First-principles data

Calculations on L12 TaIr3 with PET-OMat-S (machine-learned potential) yield a lowest q = 0 optical phonon frequency ν_opt (minus sign if imaginary) of 120.7 cm^-1.

With PBEsol, we obtain for GeSiO4 [Cmmm] (-1% biaxial strain in the (100) plane) a lowest q = 0 optical phonon frequency ν_opt (minus sign if imaginary) of 175.4 cm^-1 and a mean high-frequency relative permittivity of 3.826.

With PET-OMAD-S+D3(BJ) (machine-learned potential), we obtain for trigonal In3GaSe3S [P3m1] ((0001) biaxial strain, ε = -1.6%) a lowest q = 0 optical phonon frequency ν_opt (minus sign if imaginary) of 20.23 cm^-1.

With MACE-MPA-0 (machine-learned potential), we obtain for trigonal Hg4SSeTe2 [P3m1] a lowest q = 0 optical phonon frequency ν_opt (minus sign if imaginary) of 20.42 cm^-1.

With PET-OMat-S (machine-learned potential), we obtain for rhombohedral CdZnO2 [R3m] (at 4 GPa) a lowest q = 0 optical phonon frequency ν_opt (minus sign if imaginary) of 58.72 cm^-1.

Calculations on InGa3Sb2As2 [Amm2] with PET-OMat-S (machine-learned potential) yield a lowest q = 0 optical phonon frequency ν_opt (minus sign if imaginary) of 34.19 cm^-1.

With LDA, we obtain for hexagonal indium monosulfide [P-6m2] ((0001) biaxial strain, ε = -1.5%) a lowest q = 0 optical phonon frequency ν_opt (minus sign if imaginary) of 22.61 cm^-1.

With PBE, we obtain for cubic Ba2TiSnO6 [Fm-3m] (with the lattice vectors of Ba2ZrSnO6) a lowest q = 0 optical phonon frequency ν_opt (minus sign if imaginary) of 100.7 cm^-1, a mean high-frequency relative permittivity of 5.598, a zero-frequency electronic refractive index (directional average) of 2.366 and a ne − no of 0.000.

With PET-OMAD-S (machine-learned potential), we obtain for tetragonal In2AsP [P-4m2] ((001) biaxial strain, ε = +2.4%) a lowest q = 0 optical phonon frequency ν_opt (minus sign if imaginary) of 60.05 cm^-1.

With PBEsol+D3(BJ), we obtain for MgCdHgSe3 [P3m1] a lowest q = 0 optical phonon frequency ν_opt (minus sign if imaginary) of 19.86 cm^-1.

With PBE, we obtain for orthorhombic MgZn3O4 [Pmm2] ((001) biaxial strain, ε = -0.75%) a lowest q = 0 optical phonon frequency ν_opt (minus sign if imaginary) of 90.93 cm^-1.

Calculations on wurtzite indium(III) nitride (+3% strain along [0001], no Poisson relaxation) with vdW-DF-cx yield a lowest q = 0 optical phonon frequency ν_opt (minus sign if imaginary) of 80.99 cm^-1.

With PBEsol, we obtain for cubic ZrCo2 [Fd-3m] a lowest q = 0 optical phonon frequency ν_opt (minus sign if imaginary) of 105.4 cm^-1.

With SevenNet-0 (machine-learned potential), we obtain for hexagonal In2GaAlO6 [P-6m2] a lowest q = 0 optical phonon frequency ν_opt (minus sign if imaginary) of 82.71 cm^-1.

Calculations on trigonal Au7In3Sn2Bi3 [P3m1] with PET-MAD-S 1.6 (machine-learned potential) yield a lowest q = 0 optical phonon frequency ν_opt (minus sign if imaginary) of 12.98 cm^-1.

Calculations on Y2Lu5GaN8 [P4/mmm] with PET-OMat-S (machine-learned potential) yield a lowest q = 0 optical phonon frequency ν_opt (minus sign if imaginary) of -197.9 cm^-1.

With PBEsol, we obtain for trigonal ScBAlN3 [P3m1] a lowest q = 0 optical phonon frequency ν_opt (minus sign if imaginary) of -37.14 cm^-1 and a mean high-frequency relative permittivity of 6.156.

With BLYP, we obtain for cubic palladium silicide [Fm-3m] ((001) biaxial strain, ε = +0.5%) a lowest q = 0 optical phonon frequency ν_opt (minus sign if imaginary) of 153.5 cm^-1.

With AM05, we obtain for a freestanding sheet of niobium ditelluride a lowest q = 0 optical phonon frequency ν_opt (minus sign if imaginary) of 93.30 cm^-1.

With PET-OMAD-S+D3(BJ) (machine-learned potential), we obtain for monoclinic CdPTe3 [C2/m] a lowest q = 0 optical phonon frequency ν_opt (minus sign if imaginary) of -34.58 cm^-1.

Calculations on trigonal MgZnO2 [P3m1] with optB88-vdW yield a lowest q = 0 optical phonon frequency ν_opt (minus sign if imaginary) of 147.2 cm^-1.

With LDA, we obtain for tetragonal NaO4I [I41/a] a lowest q = 0 optical phonon frequency ν_opt (minus sign if imaginary) of 92.65 cm^-1.

With EAM (force field), we obtain for MoAl2 [P4/mmm] (+1.5% biaxial strain in the (001) plane, other dimensions held) a lowest q = 0 optical phonon frequency ν_opt (minus sign if imaginary) of -44.58 cm^-1.

With PBEsol, we obtain for a freestanding sheet of nickel(II) selenide a lowest q = 0 optical phonon frequency ν_opt (minus sign if imaginary) of 101.6 cm^-1.